Computed values

N in place of one Si atom in the top plane of the Si-terminated MnP-type RhSi(011) surface, axes b < a < c, N relaxes off the site / rev-vdW-DF2 (remark: metastable, as the impurity lies lower away from the site) / height of N relative to the top atomic plane of the clean surface -0.12 Å / off-site displacement of N 0.95 Å / closest nitrogen–silicon contact distance 1.81 Å / closest nitrogen–rhodium contact distance 2.02 Å / N Bader charge -1.18 e / maximum host-atom displacement 0.16 Å
one N atom replacing one Al atom 5.8 Å under the Al-terminated (100) face of RuAl, N relaxes off the site / rev-vdW-DF2 / height of N relative to the top atomic plane of the clean surface -5.79 Å / off-site displacement of N 1.32 Å / closest nitrogen–aluminum contact distance 1.98 Å / closest nitrogen–ruthenium contact distance 2.01 Å / N Bader charge -1.15 e / maximum host-atom displacement 0.30 Å
subsurface N_i in IrSi(011) (Si termination), axes b < a < c, 1.3 N atoms/nm², most stable site up to 2.15 Å deep / rev-vdW-DF2 / height of N relative to the top atomic plane of the clean surface -2.48 Å / closest nitrogen–silicon contact distance 1.73 Å / closest nitrogen–iridium contact distance 2.02 Å / N Bader charge -1.25 e
subsurface interstitial N under the Ni/Si-terminated NiSi(111) surface, axes b < a < c, the most weakly bound atom of an adsorbed layer of 5.2 N atoms/nm² (4 per cell), with the others left on the surface, most stable site 2.15 to 4.3 Å deep / rev-vdW-DF2 (remark: the layer reconstructs the surface, and other reconstructions may be lower) / height of N relative to the top atomic plane of the clean surface -4.18 Å / closest nitrogen–silicon contact distance 1.74 Å / closest nitrogen–nickel contact distance 1.99 Å / d(N–N) to the nearest other atom of the adlayer 5.80 Å / N Bader charge -1.83 e
transition state for diffusion of N into the Si-terminated C54-TiSi2(111) surface, axes a < b < c, 1.5 N atoms/nm², between its most stable site up to 2.15 Å deep and that 2.15 to 4.3 Å deep / rev-vdW-DF2 (remark: the clean surface is partly reconstructed) / height of N relative to the top atomic plane of the clean surface -1.91 Å / closest nitrogen–silicon contact distance 1.77 Å / closest nitrogen–titanium contact distance 1.92 Å / N Bader charge -1.87 e
N substituting for one Ti atom at a depth of 1.3 Å in Al-terminated Al₃Ti(110), N relaxes off the site / rev-vdW-DF2 (remark: metastable, as a structure with a displaced host atom lies lower) / height of N relative to the top atomic plane of the clean surface -2.56 Å / off-site displacement of N 1.89 Å / closest nitrogen–aluminum contact distance 1.94 Å / closest nitrogen–titanium contact distance 2.00 Å / N Bader charge -2.30 e / maximum host-atom displacement 0.30 Å
N substituting for one Ta atom at a depth of 4.2 Å in Si-terminated TaSi₂(101̄2), N relaxes off the site / rev-vdW-DF2 / height of N relative to the top atomic plane of the clean surface -3.29 Å / off-site displacement of N 1.45 Å / closest nitrogen–silicon contact distance 1.83 Å / N Bader charge -2.03 e / maximum host-atom displacement 0.47 Å
one N atom replacing one Si atom 4.1 Å under the Si-terminated (101̄2) face of NbSi₂, N relaxes off the site / rev-vdW-DF2 / height of N relative to the top atomic plane of the clean surface -3.18 Å / off-site displacement of N 1.21 Å / closest nitrogen–silicon contact distance 1.83 Å / closest nitrogen–niobium contact distance 1.96 Å / N Bader charge -1.58 e / maximum host-atom displacement 0.20 Å